{"compound": "α-PbO2-phase TiO2 with 1 Sc on the Ti sublattice and 1 Cl on the O sublattice per 16-f.u. supercell", "system": "lowest arrangement found, stress-free", "method": "PBEsol", "remark": "the same calculation in r2SCAN+rVV10 missed its lab check; the rutile cell can't hold a distortion that may lower it; these methods wrongly put other TiO2 phases below rutile; the α-PbO2-type cell's phonons weren't tested", "E − E_rutile [meV per formula unit]": 0.0}
{"compound": "an adlayer of C2H5 on Al/Ru-terminated RuAl(110)", "system": "1.01 nm² cell", "method": "RPBE//rev-vdW-DF2", "remark": "not checked against measurements", "integral formation energy per adsorbate at 7.9 nm⁻², CH4(g)/H2(g) references [eV]": 2.41, "integral formation energy per adsorbate at 8.9 nm⁻², CH4(g)/H2(g) references [eV]": 2.73}
{"compound": "interfacial Ni in the Ir(111)/Si3N4(0001) coincidence interface (beta polymorph of Si3N4)", "system": "substituting on the most compressed Ir site, one solute atom per 1.60 nm², matched at 25:3 surface cells, rotated by 30°, Si3N4 strained by 3.2% and 3.2%", "method": "r2SCAN", "remark": "not checked against measurements; an idealized interface, with no sites tried inside the Si3N4", "energy of the segregated solute minus that of the solute on a substitutional site in bulk Ir [eV]": -0.52}
{"compound": "vapor-phase oxidative addition (OA) step MoI4 + H2O → MoH(OH)I4", "method": "PW6B95-D3(BJ) on a saddle from the learned potential OrbMol-v2", "remark": "not checked against measurements; DFT didn't confirm this saddle", "singlet transition-state energy without ZPE relative to the free reactants [kJ/mol]": 197.7}
{"compound": "α-cristobalite SiO2(101) with 4.9 single silanols per nm²", "system": "reaction O-SiH2(NMe2)* + NH3 → O-SiH2(NH2)* + HNMe2 (co-reactant's ligand exchange; following O-H* + SiH2(NMe2)2 → O-SiH2(NMe2)* + HNMe2; the grafted Si is bonded to one O of the surface), 1.63 nm² cell", "method": "transition-state theory on HSE06-D3(BJ)//r²SCAN+rVV10", "remark": "r2SCAN+rVV10 missed its lab check on barriers; a higher saddle may lie on the way", "common logarithm of the reaction rate in s⁻¹ per open site under 1 Torr of reactant gas at 100 °C": -2.5, "common logarithm of the reaction rate in s⁻¹ per open site under 1 Torr of reactant gas at 200 °C": -2.0, "common logarithm of the reaction rate in s⁻¹ per open site under 1 Torr of reactant gas at 300 °C": -1.6, "common logarithm of the reaction rate in s⁻¹ per open site under 1 Torr of reactant gas at 400 °C": -1.3, "log_10 k(100 °C) for barrier crossing by the adsorbed reactant (k in s⁻¹)": 0.0, "log_10 k(200 °C) for barrier crossing by the adsorbed reactant (k in s⁻¹)": 2.2}
{"compound": "hydroxylated α-Al2O3(0001) surface with 15.3 bridging OH groups per nm²", "system": "C atom (in C10H24N3W; bonded to N and 3 C; one of 2 alike) of the adsorbed product of the step O-H* + W(NtBu)2(NMe2)2 → O-W(NtBu)2(NMe2)* + HNMe2, coverage 0.73 per nm²", "method": "r²SCAN ΔSCF on r²SCAN+rVV10 geometries", "remark": "its lab check passed, but had no case like this; the product may have lower forms", "C 1s binding energy (referenced to the vacuum level of the adsorbate-free surface, calibrated to one measured line) [eV]": 289.69}
{"compound": "BN", "space_group": "F-43m", "system": "Co on B's site, neutral, 2 unpaired electrons, 1e20 defects/cm³", "method": "HSE06 (partly with r²SCAN force constants) + T-matrix and Boltzmann transport", "remark": "the same calculation in r2SCAN missed its lab check; leaves out scattering by the defect's spin or reorientation; rough, as its electronic state depends on the k-points; the force constants are rough", "lattice contribution to the thermal conductivity at 200 K [W/(m K)]": 386, "lattice contribution to the thermal conductivity at 400 K [W/(m K)]": 255, "lattice contribution to the thermal conductivity at 600 K [W/(m K)]": 231}
{"compound": "gaseous MoMeCl2", "system": "name: dichloro(methyl)molybdenum", "method": "binary-encounter-Bethe (BEB) theory on G0W0 levels//ωB97X-D3(BJ)", "remark": "not checked against measurements", "k_ion (Maxwellian electrons, kBT = 2 eV) [m³/s]": 4.9e-16, "k_ion (Maxwellian electrons, kBT = 3 eV) [m³/s]": 3.8e-15, "k_ion (Maxwellian electrons, kBT = 5 eV) [m³/s]": 2.4e-14, "k_ion (Maxwellian electrons, kBT = 10 eV) [m³/s]": 1.2e-13}
{"compound": "TiTaN2", "space_group": "I4_1/amd", "system": "interstitial O diffusion, on the way O takes a site of N and pushes that atom out, in the fastest direction, along [001], under 1 bar each of H2O and H2, as if the solution stayed dilute and no compound formed", "method": "RPBE + harmonic transition-state theory on rescaled r²SCAN geometries and vibrations", "remark": "not checked against measurements; the real crystal is probably full of vacancies, unlike this ideal one; one saddle of the network is mostly a move of host atoms, with an assumed prefactor", "log10 P (permeability in atoms/m/s, T = 100 °C)": -44.8, "log10 P (permeability in atoms/m/s, T = 400 °C)": -15.9, "log10 P (permeability in atoms/m/s, T = 800 °C)": -2.4}
{"compound": "Ti2N", "space_group": "P4_2/mnm", "system": "V_Ti–He complex, He next to 3 N", "method": "RPBE on rescaled r²SCAN geometries", "remark": "not checked against measurements", "interstitial He–vacancy binding energy without zero-point correction (positive = attractive) [eV]": 1.91, "vacancy trap binding energy for the helium interstitial (attraction positive, r2SCAN ZPVE included) [eV]": 1.88}
{"compound": "gaseous MnCp(CO)(NH3)", "system": "name: ammine(carbonyl)(cyclopentadienyl)manganese", "method": "binary-encounter-Bethe (BEB) theory on G0W0 levels//ωB97X-D3(BJ)", "remark": "not checked against measurements; a ground state's spin is unsure", "total ionization cross section at an incident electron energy of 8 eV [Å²]": 0.549, "total ionization cross section at an incident electron energy of 10 eV [Å²]": 1.63, "total ionization cross section at an incident electron energy of 12 eV [Å²]": 2.81, "total ionization cross section at an incident electron energy of 15 eV [Å²]": 5.23, "total ionization cross section at an incident electron energy of 20 eV [Å²]": 9.87, "total ionization cross section at an incident electron energy of 30 eV [Å²]": 16.8}
{"compound": "CH on Si-terminated tetragonal WSi2(112) with 4.8 preadsorbed F atoms per nm²", "system": "1.24 nm² cell", "method": "optB88-vdW//rev-vdW-DF2", "remark": "the same calculation in rev-vdW-DF2 missed its lab check on clean surfaces", "E_form using CH4 gas and H2 gas as references [eV]": 0.76}